At the DFT-PBEsol level, a Zr-for-Ti substitution (site 3 of 3) in Ti3PtSi4 (Pm) (1 of 12 replaced) shows a substitution energy of 0.00 eV.